a rearranged form of hydroxylated tetragonal SrTiO3(001), SrO-ended, with OH that bridge two Sr and lattice OH, after replacing 6.6 OH per nm² by Cl, 1.21 nm² cell by r²SCAN+rVV10 (remark: a rebuilt layer, which a real surface needn't reach; from a provisional projection) => mean ICOHP of the intact back bonds to O before the modification (surface Sr bonded to 3 Cl of the added atoms) -0.68 eV, mean ICOHP of the intact back bonds to O after the modification (surface Sr bonded to 3 Cl of the added atoms) -0.69 eV